Formula, Space group, Functional, Remark, SiSn–SiGe mixing energy (P63mc endmembers as reference) [meV atom⁻¹]
Ge₅Si₆Sn, P31m, DFT-PBE, doubtful: it includes the strain energy of another functional's geometry, 10.73